Computed values

Formula	Symmetry	Method	Remark	Heat of formation [eV atom⁻¹]
LuV<sub>4</sub>Si<sub>2</sub>	No. 136	DFT (PBE)	-	-0.39
Sc<sub>2</sub>CO	No. 187	DFT-LDA	-	-1.97
Mg2Ni2Ta2O9	P-3c1	PBE+U	-	-2.75
Ga<sub>3</sub>ScO<sub>6</sub>	No. 155	DFT (PBEsol)	-	-2.35
GdPtSi<sub>2</sub>	No. 71	PBE+U	-	-0.96
SrFe<sub>2</sub>As<sub>2</sub> (strontium iron arsenide)	No. 139	DFT-LDA	doubtful: it includes the strain energy of another functional's geometry	-0.66
K<sub>6</sub>CSe	No. 166	AM05	-	0.20
Hf2NiCu	Amm2	DFT (PBE)	doubtful: it includes the strain energy of another functional's geometry	-0.28